rhombohedral LaYAl₂O₆ in R32, neutral vacancy on the La sublattice (V_La), 40-atom cell | DFT (PBEsol) | net spin magnetic moment per cell 2.998 μB | maximum site-projected spin moment 0.270 μB
cubic ordered Cd₀.₂₅Hg₀.₇₅Te in P-43m, As atom occupying a Te lattice site (As_Te), 6.25% As | DFT-LDA | computed HOMO-LUMO gap 0.000 eV
trigonal GaAl₂Sb₃ in P3m1 | mBJ | computed max. energy gap near EF 1.011 eV | computed HOMO-LUMO gap 1.011 eV
MgAl2 in Cmmm, neutral B interstitial, 36-atom cell, Mg-rich | r²SCAN+rVV10 (remark: doubtful: it includes the strain energy of another functional's geometry) | formation energy E_f 0.91 eV